First-principles data

bare tungsten(110), tricarbonyl(trimethylenemethane)ruthenium adsorbed on a full inhibitor layer of trimethoxy(propyl)silane (bound by Si(nPr)(OMe)3 → SiC5H13O2* + CH2O* + ½ H2; 2.0 per nm²), simulation cell cross-section 1.48 nm²
functional: optB88-vdW//r2SCAN+rVV10
remark: not checked against measurements
energy of molecular adsorption, with negative values meaning bound: -0.85 eV

Pca2₁ ZrO2 with 3.12% Ca on cation sites, compensated by vacancies on 1.56% of O sites, (001) layer strained biaxially by +2%, random alloy modelled by a single Zr31CaO63 SQS, no domain walls, long axis as 1 and polarization direction as 3, fluorite taken as the nonpolar reference
functional: r²SCAN
remark: not checked against measurements
elastic stiffness constant C11: 211 GPa
elastic stiffness constant C22: 342 GPa
elastic stiffness constant C33: 340 GPa
elastic stiffness constant C23: 105 GPa
elastic stiffness constant C13: 61 GPa
elastic stiffness constant C12: 59 GPa

neutral Sb atom interacting with a neutral Ir atom in vacuum, zero of energy at infinitely separated atoms, lowest electronic state obtained
functional: scalar-relativistic PBE0
remark: not checked against measurements
potential energy of interaction with the atoms 0.4 Å apart: 8497.4 eV
potential energy of interaction with the atoms 0.45 Å apart: 5905.6 eV
potential energy of interaction with the atoms 0.5 Å apart: 4243.9 eV
potential energy of interaction with the atoms 0.6 Å apart: 2349.9 eV
potential energy of interaction with the atoms 0.7 Å apart: 1351.1 eV
potential energy of interaction with the atoms 0.8 Å apart: 798.7 eV

amorphous InGaZnO_x (In/Ga/Zn molar ratio 1/1/2), O atom (bonded to 2 Ga and 1 Zn; 2.85 Å from the defect) at interstitial H (charge -1; as a hydroxyl; nearest metals Zn at 2.5 Å, Zn at 2.5 Å, Zn at 2.6 Å, Ga at 2.7 Å and In at 2.8 Å)
functional: r²SCAN
remark: not checked against measurements; a learned potential made the glass; metals trap two of the electrons, and in HSE06 such forms are almost never as stable as charge +1; includes a lasting rearrangement of the glass; without the cell's charged background, about 0.2 eV higher per unit of positive charge; with the core hole its sign may differ
O 1s binding energy shift in the initial-state approximation, relative to the O mean in the pristine film: -0.11 eV
ΔE_B(O 1s, initial state) with respect to the same site in the defect-free cell: -0.29 eV

AbBcA BaCcB configuration of double-layer In2S3 (α-In2Se3 structure type, outer cations tetrahedral, inner cations octahedral), bottom-up stacking notation, uppercase anions, clamped-ion calculation with symmetric dual-gate doping and 300 K carriers
functional: LDA
remark: not checked against measurements
p_1/p_tot (layers numbered from the bottom) at hole doping p_tot = 3×10¹³ cm⁻²: 0.51
p_2/p_tot (layers numbered from the bottom) at hole doping p_tot = 3×10¹³ cm⁻²: 0.49
p_1/p_tot (layers numbered from the bottom) at hole doping p_tot = 1×10¹³ cm⁻²: 0.51
p_2/p_tot (layers numbered from the bottom) at hole doping p_tot = 1×10¹³ cm⁻²: 0.49
p_1/p_tot (layers numbered from the bottom) at hole doping p_tot = 0.3×10¹³ cm⁻²: 0.51
p_2/p_tot (layers numbered from the bottom) at hole doping p_tot = 0.3×10¹³ cm⁻²: 0.49

α-cristobalite SiO2(101) terminated by 4.9 non-geminal single silanol groups per nm², reaction O-SiH3* + H2O → O-SiH2(OH)* + H2 (co-reactant's ligand exchange; following O-H* + SiH3(NiPr2) → O-SiH3* + HNiPr2; the grafted Si is bonded to one O of the surface), periodic surface cell, 1.63 nm²
functional: transition-state theory on r2SCAN+rVV10
remark: this method missed its lab check on barriers
log k (base 10, s⁻¹) referenced to the adsorbed state, T = 300 °C: 1.2
log k (base 10, s⁻¹) referenced to the adsorbed state, T = 400 °C: 2.6

beta-silicon nitride (#176), point defect C_N, N(2c) site on the threefold axis, neutral, 1 unpaired electron, defect concentration 1 × 10²⁰ cm⁻³, directionally averaged
functional: HSE06 (partly with r2SCAN force constants) + T-matrix and Boltzmann transport
remark: the same calculation in r2SCAN missed its lab check; leaves out scattering by the defect's spin or reorientation; this method makes the pure crystal's conductivity far too high
κ_ph at 300 K for a 20 nm phonon-boundary scattering length: 23.7 W/m-K
κ_ph at 300 K for a 100 nm phonon-boundary scattering length: 59.3 W/m-K
κ_ph at 300 K for a 1000 nm phonon-boundary scattering length: 123 W/m-K

zinc-blende gallium arsenide, point defect Sn_Ga, N_defect = 1e20 cm^-3, charge state +1, free-carrier scattering omitted
functional: HSE06 (partly with r2SCAN force constants) + T-matrix and Boltzmann transport
remark: the same calculation in r2SCAN missed its lab check on dopants that give free carriers; the defect's scattering is probably a little low
⟨τ_ph-def⁻¹⟩ at 0.5 THz: 0.0067 ns⁻¹
⟨τ_ph-def⁻¹⟩ at 1 THz: 0.15 ns⁻¹
⟨τ_ph-def⁻¹⟩ at 1.5 THz: 1.6 ns⁻¹
⟨τ_ph-def⁻¹⟩ at 2 THz: 20 ns⁻¹
⟨τ_ph-def⁻¹⟩ at 3 THz: 14 ns⁻¹
⟨τ_ph-def⁻¹⟩ at 4 THz: 2.9 ns⁻¹

amorphous InGaZnO_x (In/Ga/Zn molar ratio 1/1/4), In atom (neighbours O at 2.09, 2.11, 2.11, 2.16 and 2.22 Å; nearest metal Zn at 2.96 Å; 4.81 Å from the defect) at an O vacancy holding one H (charge 0; as H on metal; the missing O was bonded to 1 Ga and 2 Zn; nearest metals Ga at 1.8 Å, Zn at 1.9 Å, Zn at 2.1 Å, Zn at 3.2 Å and Zn at 3.2 Å)
functional: HSE06 on r2SCAN geometries
remark: not checked against measurements; a learned potential made the glass; this method's Ga and In couplings were 30 to 70% too small in two measured radicals; the isotropic part lacks core polarization; this form is never the stable one in HSE06
isotropic ¹¹⁵In HFCC: 77.3 MHz
weakest principal hyperfine coupling to the indium-115 nucleus: 74.1 MHz
¹¹⁵In A-tensor principal value (middle by absolute value): 74.5 MHz
largest-magnitude eigenvalue of the In-115 hyperfine matrix: 83.2 MHz

HF on a TiN(111) slab whose next N layer is fully exchanged for O, adsorbed as the whole molecule, 1.08 per square nanometre
functional: rev-vdW-DF2
remark: not checked against measurements; an idealized termination
adsorption energy (negative if bound): -0.19 eV

amorphous InGaZnO_x (In/Ga/Zn molar ratio 5/1/3), Ga atom (neighbours O at 1.84, 1.90, 1.90, 2.03 and 2.06 Å; nearest metal In at 3.00 Å), defect-free quenched configuration #3
functional: LAK ΔSCF on r2SCAN geometries
remark: not checked against measurements; a learned potential made the glass
Ga 2p core-level shift (CLS) from the mean Ga binding energy in the pristine film: 0.23 eV

Si2Cl6 on bare tetragonal rutile TiO2(110), adsorbed as the whole molecule, 0.87 per square nanometre
functional: HSE06-D3//r2SCAN+rVV10
remark: not checked against measurements; depends on the slab's thickness; at best metastable, as a reacted form is lower in r2SCAN+rVV10
adsorption energy (negative if bound): -1.05 eV

BeO (P63mc), I3 (T2) stacking fault on (0001)
functional: r²SCAN
remark: not checked against measurements
planar fault energy: 72.8 mJ/m²
unrelaxed fault energy: 74.6 mJ/m²

clean (0001) surface of ruthenium, O atom (bonded to H and C, and to Ru of the surface) of intact adsorbed iPrOH, 0.99 nm⁻² coverage
functional: r2SCAN+rVV10
bond length d(O-H): 0.97 Å
bond length d(O-C): 1.46 Å
distance from adsorbate O to the bonded surface Ru atom: 2.24 Å
height above the topmost non-hydrogen atom of the adsorbate-free surface: 2.3 Å

the gas-phase dissociative ionization e⁻ + GeFCl3 → GeFCl2 + Cl⁺ + 2 e⁻
functional: PBE0-D3(BJ)//ωB97X-D3(BJ)
remark: not checked against measurements
reaction threshold energy from thermochemistry at 0 K: 16.76 eV

the gas-phase ion-pair formation e⁻ + RuI → Ru⁺ + I⁻ + e⁻
functional: r2SCAN-D4//ωB97X-D3(BJ)
remark: not checked against measurements; includes a large, rough spin-orbit shift; an atom's spin-orbit lowering may be too small
reaction threshold energy from thermochemistry at 0 K: 7.16 eV

interstitial H in amorphous In-Ga-Zn oxide (In:Ga:Zn = 3:2:1), 174-atom sample no. 3
functional: HSE06 (relaxed in HSE06) + transition-state theory with r2SCAN prefactors
remark: a learned potential made the glass; the activation energy is too high, to judge by measurements
base-10 logarithm of the defect diffusivity in cm²/s at 100 °C in the +1 charge state: -20.2
base-10 logarithm of the defect diffusivity in cm²/s at 200 °C in the +1 charge state: -15.9
base-10 logarithm of the defect diffusivity in cm²/s at 300 °C in the +1 charge state: -13.1
base-10 logarithm of the defect diffusivity in cm²/s at 400 °C in the +1 charge state: -11.1

an N dangling bond (backed by two Si) near the interface of Si3N4 on Si(001), 1.6 Å into the amorphous Si3N4 from interface 1, total charge +1, reaction: among the atoms of N-H + H on an anion, a step that breaks Si-Si, N-H and N-H and forms Si-N, Si-H and N-H
functional: r2SCAN + transition-state theory with a kT/h prefactor
remark: one path at one site in one model; a more direct path may be much lower; more than one step, with one saddle converged; not checked against measurements
log10 of the ZPE-corrected forward rate constant in s⁻¹ at 125 °C: -29.3
log10 of the ZPE-corrected forward rate constant in s⁻¹ at 400 °C: -11.8
decadic logarithm of the ZPVE-corrected rate constant of the reverse reaction in s⁻¹ at 125 °C: -37.7
decadic logarithm of the ZPVE-corrected rate constant of the reverse reaction in s⁻¹ at 400 °C: -16.8

Si3N4 on the polar faces of Al0.25Ga0.75N, Si atom (bonded to 4 N at 1.70 to 1.80 Å; 1.8 Å from the defect's centre; 2.6 Å into the amorphous Si3N4 from the interface at the metal face (0001) of Al0.25Ga0.75N) at an N dangling bond (backed by two Si) (charge -1; 3.2 Å into the amorphous Si3N4 from the interface at the metal face (0001) of Al0.25Ga0.75N) in a stack
functional: PBEsol ΔSCF on HSE06 geometries
remark: atoms' shifts narrowly missed their lab check; one small model of the interface; the defect has rebonded away from its first site; the frozen core made Si's shifts 12% too large in test molecules
core-level shift (CLS) of Si 2p from its mean binding energy inside the pristine (defect-free) amorphous Si3N4: -0.65 eV
Si 2p core-level shift in the initial-state approximation, relative to the average for atoms inside the amorphous Si3N4 in the absence of the defect: -0.65 eV
total minus initial-state Si 2p BE shift, both measured from the mean line inside the amorphous Si3N4 with the defect absent: 0.00 eV

HfZrO4 (P-1), Er on Hf's site, an ordered alloy, in the growth that favours it most, with chemical potentials relative to the elements of -8.1 eV for Er and -9.21 eV for Hf
functional: r2SCAN with HSE06 band edges + a polaron self-interaction correction
remark: the guest's 4f shell is frozen; not checked against measurements
formation energy at the VBM for charge state 0: 1.91 eV

cobalt aluminide (#221), free-standing (110) nanofilm (thickness 1.2 nm), 6 atomic planes, ordered array of 8.9 Cl adatoms per nm² on the upper surface, at 300 K, current flow in the [001] direction, resolved by projecting onto atom-centered spheres
functional: PBEsol
remark: the adsorbed atoms are so close that they probably repel and overlap
layer-resolved ballistic conductance fraction (layer 6 from the top, mixed Al–Co plane): 29.7 %

Pt_4 on clean GaN(10-10), adsorption only, no surface reaction
functional: rev-vdW-DF2
remark: the same calculation in r2SCAN+rVV10 missed its lab check
energy of the heaped or upright form less the flat-lying form: 0.36 eV

O impurity at the Sigma 11 (332) symmetric tilt boundary about [1-10] in fcc Cu, Γ = 1/1.20 atoms/nm²
functional: RPBE
remark: only its sign in r2SCAN was checked against measurements
free-surface minus interface segregation energy per solute atom (Rice-Wang, negative = embrittling), with the most stable site on either fracture surface: -1.25 eV

SiO2 on a Si(001) substrate, Si dangling bond (backed by three Si, a model of the Pb1 centre) near the interface, 0.7 Å from interface 2 on the Si side
functional: HSE06
remark: one site in one model; this method failed its lab check
defect level (0/-1) above E_V of silicon: 0.95 eV
CTL (0/-1) depth below the Si CBM: 0.18 eV
defect level (0/-1) above E_V of a-SiO2: 4.81 eV
separation between the amorphous SiO2 conduction-band edge and the 0/-1 trap level, E_C − E_t: 2.66 eV